rhombohedral Nb$_{2}$AuC (space group R3m, no. 160), (11-20) slab, 7.8 Å film by PBEsol → computed bandgap energy 0.00 eV
cubic MnAuCuAl (space group F-43m, no. 216), (110) slab, 6.5 Å film by PBEsol → computed bandgap energy 0.00 eV
tetragonal MgLaSi$_{2}$ (space group I4$_{1}$/amd, no. 141), (110) slab, 6.0 Å film by HSE06 → computed bandgap energy 0.00 eV
La2Cu3Si (space group P63/mmc) by HSE06 → computed bandgap energy 0.00 eV
orthorhombic SrGa$_{2}$Al (space group Pnma, no. 62), (001) slab, 5.7 Å film by HSE06 → computed bandgap energy 0.00 eV
trigonal Co$_{2}$Ni$_{7}$ (space group P-31m, no. 162), (11-20) slab, 6.4 Å film by HSE06 → computed bandgap energy 0.00 eV
Mn2CoZn (space group P4mm), (110) surface, 4.0 Å film by HSE06 → computed bandgap energy 0.00 eV
triclinic FeCo$_{2}$PdB$_{4}$ (space group P-1, no. 2) by HISS → computed bandgap energy 0.00 eV
SrCaRhGa, (11-20) film, about 11 Å thick (on the ordered crystal's own axes), with Al for the outermost Ga by PBEsol → computed bandgap energy 0.00 eV
Au2Sn3 (space group R-3c) by TM → computed bandgap energy 0.00 eV
tetragonal Y$_{4}$Cu$_{3}$Zn (space group P4/mmm, no. 123) by HISS → computed bandgap energy 0.00 eV
Hf2Au3Cu, (110) film, about 7 Å thick by WC → computed bandgap energy 0.00 eV
tetragonal K$_{2}$CdSnS$_{4}$ (space group I-4, no. 82), (100) slab, 7.2 Å film by HSE06 → computed bandgap energy 2.90 eV [experiment: bulk K2CdSnS4 (monoclinic): band gap 2.2 eV]
monoclinic ordered Ta$_{0.5}$Nb$_{1.5}$NiSi$_{2}$ (space group Cm, no. 8) by r²SCAN+rVV10 → computed bandgap energy 0.00 eV
tetragonal BaAl$_{2}$Ge$_{2}$ (space group I4/mmm, no. 139), (100) slab, 6.4 Å film by r²SCAN → computed bandgap energy 0.00 eV
tetragonal lithium hexafluoroplatinate(IV) (Li$_{2}$PtF$_{6}$) (space group P4$_{2}$/mnm, no. 136), (100) slab, 9.3 Å film by PBEsol (remark: doubtful: the gap is so narrow that the bands may be crossed or inverted) → computed bandgap energy 0.06 eV
cubic VRu$_{3}$ (space group Pm-3m, no. 221) by r²SCAN → computed bandgap energy 0.00 eV
AuCuF6 (space group P21/c), (010) surface, 13.8 Å film by r²SCAN → computed bandgap energy 0.00 eV
Ni2HfGe2 (space group I4/mmm), (100) surface, 3.8 Å film by r²SCAN → computed bandgap energy 0.00 eV
monoclinic MgY$_{2}$Te$_{4}$ (space group C2/m, no. 12), (010) slab, 4.3 Å film by LDA → computed bandgap energy 1.95 eV
InGaBi2 (space group I-42d), (110) surface, 4.6 Å film by HSE06 → computed bandgap energy 1.13 eV
BeH2 (space group I-42d), (110) surface, 13.9 Å film by HSE06 → computed bandgap energy 5.32 eV
BaCaZnP2 (space group Cmc21) by r²SCAN → computed bandgap energy 0.91 eV
hexagonal lead monosulfide (PbS) (space group P6$_{3}$/mmc, no. 194), (11-20) slab, 10.2 Å film by HSE06 → computed bandgap energy 0.22 eV [experiment: bulk PbS (NaCl type, Fm-3m): band gap 0.42 eV]